CoCp2 adsorbed on bare Si(100), with buckled dimers (p(2×2)), coverage 0.85 × 10¹⁴ cm⁻², molecular state by r2SCAN+rVV10 (remark: partly dissociated, with a bond stretched by over 18%) => shortest bond from adsorbate Co to surface Si 2.25 Å, shortest bond from adsorbate C to surface Si 1.93 Å, largest change in Co-C bond length on adsorption 1.274 Å, largest change in C-C bond length on adsorption 0.106 Å, largest change in C-H bond length on adsorption 0.022 Å